{"formula": "PtPd7", "sg": "Cmmm", "case": "+3% uniaxial strain along [001]", "xc": "v2-sregTM", "density of states within about 0.2 eV of the Fermi level [states/eV per atom]": 2.062}